DFT results

At the HSE06 level, orthorhombic RbGeCl$_3$ [Amm2] shows a mass per unit volume of 2.933 g/cm³, an average nearest-neighbor distance of 2.692 angstrom, an a of 5.321 angstrom, a b-axis lattice constant of 10.45 angstrom, a lattice constant c of 10.78 angstrom and a shortest distance between rubidium and a neighbouring atom of 3.443 angstrom. According to MACE-MPA-0 (machine-learned potential), orthorhombic TaCoIr intermetallic [Pmm2] has a modulus of rigidity (Hill average) of 110.1 GPa, a Hill Young's modulus E$_H$ of 291.4 GPa, a highest Gamma-point phonon wavenumber of the calculated cell of 225.1 cm-1, a relative energy vs. Pmmm ordering of -1.582 meV per atom, a Poisson's ratio (Voigt–Reuss–Hill average) of 0.324 and a polycrystalline longitudinal elastic wave velocity v$_l$ of 5.014 km s⁻¹. At the HSE06+D3 level, C2N2Te [Cmce] shows a calculated direct band gap of 4.253 eV and a directional harmonic mean hole mass ⟨1/m$_h$*⟩⁻¹ of 1.262 m0. According to r²SCAN, chalcopyrite SnCdP$_2$ [I$\bar{4}$2d] ((100) plane strained biaxially by -1%) has an average volume per atom of 25 A^3/atom. When Al (Fm-3m) is measured, the Poisson's ratio is 0.35 (refined aluminium), the longitudinal speed of sound is 6300 m/s (typical value) and the transverse speed of sound is 3.1 km/s (torsion wave in bar). When Al (phase not stated) is measured, the Debye temperature is 398 K (19 to 773 K, calorimetric, fit over the temperature range). At the MACE-MPA-0 (machine-learned potential) level, hexagonal close-packed Al shows a C44 of 10.77 GPa, a Poisson's ratio (Voigt–Reuss–Hill average) of 0.387, a polycrystalline longitudinal elastic wave velocity v$_l$ of 6.114 km s⁻¹, a shear sound speed (polycrystalline) of 2.629 km s⁻¹ and a Debye characteristic temperature from elastic data of 347.7 K. At the GW (G0W0 from r²SCAN) level, orthorhombic zinc cadmium sulfide (Zn$_2$CdS$_3$) [Cmc2$_1$] shows a calculated direct band gap of 3.022 eV. At the rSCAN level, trigonal CoNiIn$_2$ intermetallic [P3m1] (remark: doubtful: it relaxed to a cell whose proportions differ from the given one's by over 8%) shows a magnetic moment of 0.6 Bohr magnetons per atom. According to r²SCAN, β-quartz SiO$_2$ (+2.4% axial strain along [0001] at fixed cross-section) has a ΔE vs. the undeformed cell of 5.097 meV per atom and an applied uniaxial stress (σ > 0 for tension) of 4.967 GPa.